Computed values

Compound	Symmetry	System	Theory	Remark	Result
MgS$_3$Zn$_2$	P3m1	(0001)-plane biaxial strain: +3%	LDA	-	volume 20.3 Å³/atom
C$_3$Si$_3$Ta$_5$Ti	Cm	-	PW91	-	density of states within about 0.4 eV of the Fermi level 0.428 states/eV per atom
AgCo$_3$	Pm$\bar{3}$m	cell parameters taken from RhCo$_3$	PBEsol	-	density of states within about 0.2 eV of the Fermi level 1.112 states/eV per atom; mean Fermi velocity 3.088 10⁵ m/s; spin polarisation near the Fermi level -75.13 %; largest spin moment on one atom 1.727 μB
Ge$_5$Si$_3$	Pmm2	(100)-plane biaxial strain: -0.75%	PBEsol	-	volume 21.6 Å³/atom
Cd$_3$CoS$_2$Se$_2$	Amm2	FM	PBE	-	net moment 0.38 μB/atom
Ga$_2$Ge$_2$Te$_5$	P$\bar{3}$m1	cell parameters taken from Ge$_2$Sb$_2$Te$_5$	rVV10	-	density of states at the Fermi level 0.441 states/eV per atom
AlCu$_2$InO$_4$	P$\bar{3}$m1	-	r2SCAN+D3(BJ)	-	mean electron mass 0.56 m_e
Li6O2ClBr	P4/mmm	-1% biaxial strain in the (001) plane	LDA	doubtful	hole mass (harmonic mean over directions) 1.052 m_e
AlMnRu$_2$	I4/mmm	(001)-plane biaxial strain: -3%	r2SCAN+rVV10	-	density of states within about 0.4 eV of the Fermi level 0.460 states/eV per atom; largest spin moment on one atom 2.771 μB
AlInP$_2$	Pmc2$_1$	-	PBEsol	-	volume 22.7 Å³/atom
AuCuSn$_8$	C222	ε = +2% along [100], all other strain components zero	PBEsol	-	mean distance to the nearest neighbour 2.786 Å; shortest distance from Au to its first shell of neighbours 2.867 Å; longest distance from Au to its first shell of neighbours 2.918 Å
BaO$_2$SeZr	P4/mmm	-	PBE	-	bulk modulus 98 GPa
GeSiTi	C2/c	(001)-plane biaxial strain: -0.8%	PET-MAD-S 1.6 (machine-learned potential)	-	energy relative to the unstrained cell 1.281 meV/atom; mean in-plane stress, positive in tension -1.798 GPa
NbO$_2$SeSr	P4/mmm	at a pressure of 5 GPa	LDA	-	lattice constant a 4.005 Å; lattice constant c 5.014 Å; density 6.019 g/cm³; mean distance to the nearest neighbour 2.269 Å; shortest distance from Nb to its first shell of neighbours 2.002 Å; longest distance from Nb to its first shell of neighbours 2.002 Å
GeSi2	I-4m2	-0.5% biaxial strain in the (001) plane	PBEsol	-	energy relative to the unstrained cell 0.532 meV/atom; mean in-plane stress, positive in tension -0.795 GPa
AgNO$_3$	R$\bar{3}$c	cell parameters taken from NaNO$_3$	HSE06@PBE	-	calculated smallest direct gap 3.309 eV